Simulation summary

CsCl-type ScAg by r²SCAN -> density of states within about 0.4 eV of the Fermi level 0.824 states/eV per atom